{"formula": "β-Si3N4(0001) with surface densities of 6.0 nm⁻² for NH2 and 6.0 nm⁻² for NH", "case": "band of the N-H stretch of weakly hydrogen-bonded NH bonded to two Si (2 modes per cell) at the reacting site before the step N-H* + SiCl4 → N-SiCl3* + HCl, 1.5 nm² per periodic cell", "xc": "DFT-PBEsol", "average length of the bonds undergoing the stretching vibration [angstrom]": 1.040}
{"formula": "Mo at the Σ = 5 (310)[001] symmetric tilt grain boundary in bcc W", "case": "1.26 at/nm² of solute", "xc": "DFT-r2SCAN", "remark": "this method missed its lab check", "ΔE_seg of the lowest-energy segregation site vs. the most stable bulk W site (negative = favourable) [eV]": -0.11}
{"formula": "TiO2:Ga,Li (rutile, 1 Ga_Ti + 1 Li_i in 16 f.u.)", "case": "space group Cm, lowest-energy configuration sampled, fully relaxed at zero pressure", "xc": "HSE06 on r2SCAN+rVV10 geometries", "remark": "not checked against measurements; the rutile cell can't hold a distortion that may lower it", "calculated bandgap energy [eV]": 3.5}
{"formula": "migration of Si atoms along the symmetric Σ7 [-111] tilt grain boundary on the (321) plane in fcc Al", "xc": "DFT-PBEsol", "remark": "the same calculation in r2SCAN missed its lab check", "Si_Al–V_Al pair migration barrier along [-111] [eV]": 0.58, "Si_Al–V_Al pair migration barrier along [1-45] [eV]": 0.58, "E_m of the Si interstitial/interstitialcy along [-111] [eV]": 0.88, "E_m of the Si interstitial/interstitialcy along [1-45] [eV]": 0.88}
{"formula": "the aqueous cleavage of the Si-Si bond of SiF3-SiH2F (a cluster model of silicon) by OH⁻", "case": "3 further explicit waters, etchant at 1 mol/L, associative path", "xc": "ωB97M-V/C-PCM//B3LYP-D4", "remark": "this method missed its lab check; the change with temperature is unreliable", "decadic logarithm of the Eyring–Polanyi rate per bond in s⁻¹ at 80 °C with etchant at 1 mol dm⁻³": 1.6}
{"formula": "solute Sc at the Σ11 (332) [1-10] symmetric tilt boundary of a bcc Mo bicrystal", "case": "sitting substitutionally on Mo positions, solute excess counted as 4.3 solute atoms per nm²", "xc": "r2SCAN + Landauer transport", "remark": "this method missed its lab check on pure metals' clean boundaries; may not be converged", "excess specific resistance relative to the clean boundary [fΩ m²]": 0.005, "resistance–area product (RA) [fΩ m²]": 0.919, "mean reflection coefficient for electrons [%]": 52.5, "conductance per area from the Landauer formula [×10¹⁵ S/m²]": 0.5717}
{"formula": "InGaZnO4 (amorphous, quench rate = 270 K/ps)", "case": "Zn atom (bonded to 4 O; 2.74 Å from the defect) at interstitial H (charge +1; as a hydroxyl; nearest metals Zn at 2.3 Å, Zn at 2.6 Å, In at 2.7 Å, Ga at 2.7 Å and Zn at 2.7 Å)", "xc": "DFT-r2SCAN", "remark": "such values missed their lab check; a learned potential made the glass", "⁶⁷Zn quadrupolar coupling constant C_Q [MHz]": 23.5, "electric field gradient asymmetry parameter": 0.17}
{"formula": "interstitially incorporated La in amorphous GeO2", "case": "lowest-energy site per supercell, averaged over supercells", "xc": "r2SCAN+rVV10 on r2SCAN geometries", "remark": "not checked against measurements; a learned potential made the glass", "(3+/+) defect level above the top of the valence band [eV]": 1.53}
{"formula": "initially bare bixbyite Y2O3(111), after replacing 4.6 O per nm² by 2 Br each", "case": "1.94 nm² cell", "xc": "r2SCAN+rVV10", "remark": "a rebuilt layer, which a real surface needn't reach; from a provisional projection", "initial-state average ICOHP of the back bonds to O left unbroken, for surface Y that gains 3 added Br neighbors [eV]": -3.77, "mean ICOHP per intact Y–O back bond in the modified surface, surface Y carrying 3 added Br [eV]": -3.79}
{"formula": "wurtzite AlN", "sg": "P63mc", "case": "Ru on Al's site, charge -2, 3 unpaired electrons", "xc": "r2SCAN + T-matrix", "remark": "not checked against measurements; the defect's scattering is probably a little low; a charged defect's resonance can depend on the cell's size; leaves out scattering by the defect's spin or reorientation", "minimum resonant phonon-scattering frequency, sharp or broad, from the phase shifts δ(ω) [THz]": 2.7}
{"formula": "Si2Cl6 adsorbed on amorphous HfO2 with 6.7 F per nm²", "case": "coverage 0.84 per nm², reacted: split into Si2FCl5 (with F from the surface, on Hf) and Cl (on Hf), 1 Si-Cl bond opened", "xc": "ωB97M-V//r2SCAN+rVV10", "remark": "not checked against measurements; one small patch, and a learned potential made the glass; the surface is metastable, as it has a lower form; other products may be lower", "reactive adsorption energy from the gas (negative if exothermic) [eV]": -1.33}
{"formula": "indium(III) phosphide", "case": "complex of a phosphorus antisite on the indium site and a substitutional cadmium impurity at the indium site (PIn–CdIn), charge -1, atom: P with 3 In at 2.52 to 2.53 Å, 2.3 Å from the defect", "xc": "PBEsol ΔSCF on r2SCAN geometries", "remark": "such values missed their lab check, which had only other elements; one k-point can split like atoms by about 0.3 eV", "P 2p XPS chemical shift relative to the defect-free host [eV]": -0.75}
{"formula": "amorphous Ga-Zn oxide (Ga:Zn = 2:1)", "case": "Zn atom (bonded to 4 O; to 5 O without the defect; 3.17 Å from the defect) at interstitial H (charge +1; as a hydroxyl; nearest metals Zn at 2.4 Å, Ga at 2.4 Å, Ga at 2.5 Å, Zn at 2.6 Å and Ga at 2.7 Å)", "xc": "DFT-r2SCAN", "remark": "such values missed their lab check; a learned potential made the glass", "⁶⁷Zn quadrupolar coupling constant C_Q [MHz]": 20.3, "electric field gradient asymmetry parameter": 0.66}
{"formula": "amorphous Ga-Zn oxide (Ga:Zn = 5:1)", "case": "O atom (bonded to 3 Ga; 3.75 Å from the defect) at interstitial H (charge +1; as a hydroxyl; nearest metals Ga at 2.4 Å, Ga at 2.4 Å, Ga at 2.6 Å, Zn at 2.7 Å and Zn at 3.1 Å)", "xc": "DFT-r2SCAN", "remark": "such values missed their lab check; a learned potential made the glass", "¹⁷O NMR quadrupolar coupling parameter C_Q [MHz]": 5.65, "electric field gradient asymmetry parameter": 0.89}
{"formula": "otherwise clean GaAs(111)A-2×2", "case": "reaction PH3(g) + CH3* → PH2* + CH4(g) (exchange with a surface group; the molecule's H atom bonds to the surface group's C atom, and the rest of the molecule stays on the surface) at a surface Ga atom, a neighbouring As bears H, 1.66 nm² cell", "xc": "r2SCAN+rVV10", "Bader charge of reacting Ga (TS) [e]": 0.86, "Bader charge of reacting C (TS) [e]": -0.43, "Bader charge of reacting P (TS) [e]": 0.80, "Bader charge of reacting H (TS) [e]": 0.20}
{"formula": "surface reaction Ni(CH2CHCH2)(ads) + H(ads) → Ni(ads) + CH3CHCH2(ads) on Ni(111)", "xc": "rev-vdW-DF2", "remark": "the saddle is only one stage's, and another may be higher; DFT didn't follow the whole path", "length of the breaking Ni-C bond in the transition state [angstrom]": 1.96, "forming C-H bond distance at the TS [angstrom]": 1.75, "magnitude of the imaginary vibrational wavenumber at the saddle point, slab kept rigid [1/cm]": 573, "net adsorbate charge at the transition state from Bader analysis [e]": -0.13, "ZPE difference between transition state and initial state [eV]": -0.06}